Computed values

gaseous VI2⁺, cation of: vanadium diiodide
functional: ωB97M-V//ωB97X-D3(BJ)
multiplicity of the most stable spin state: 3

gaseous Ge(triaz)2, triaz: 1,3-diisopropyltriazenido
functional: ωB97M-V//PBE0-D3(BJ)
multiplicity (2S + 1) of the ground state: 1

gaseous CrO2F⁻, anion of: fluorodioxochromium
functional: ωB97M-V//ωB97X-D3(BJ)
multiplicity of the most stable spin state: 3

gaseous MoOCl, name: chlorooxomolybdenum
functional: ωB97M-V//ωB97X-D3(BJ)
multiplicity of the most stable spin state: 4

gaseous MoClI⁻, anion of: chloroiodomolybdenum
functional: ωB97M-V//ωB97X-D3(BJ)
multiplicity of the most stable spin state: 6

gaseous SnEt⁻, anion of: ethyltin
functional: ωB97M-V//ωB97X-D3(BJ)
multiplicity of the most stable spin state: 3

gaseous FeCp2
functional: ωB97M-V//PBE0-D3(BJ)
multiplicity (2S + 1) of the ground state: 1

gaseous FeCp, name: (cyclopentadienyl)iron
functional: ωB97M-V//ωB97X-D3(BJ)
remark: a ground state's spin is unsure
multiplicity of the most stable spin state: 6

gaseous TiH⁻, anion of: titanium monohydride
functional: ωB97M-V//ωB97X-D3(BJ)
multiplicity of the most stable spin state: 3

gaseous OsBr2, name: osmium dibromide
functional: ωB97M-V//ωB97X-D3(BJ)
multiplicity of the most stable spin state: 5

gaseous SeO2, name: selenium dioxide
functional: ωB97M-V//ωB97X-D3(BJ)
multiplicity of the most stable spin state: 1

gaseous Ru(OH)2⁻, anion of: dihydroxoruthenium
functional: ωB97M-V//ωB97X-D3(BJ)
multiplicity of the most stable spin state: 4